First-principles data

Crystal  Symmetry  Case  Method  Remark  Specific surface energy [J/m^2]
IrPtSi2(1 0 0) slab  Pmn21, orthorhombic  5.3 Å film  LDA  doubtful: it includes the strain energy of another functional's geometry  2.29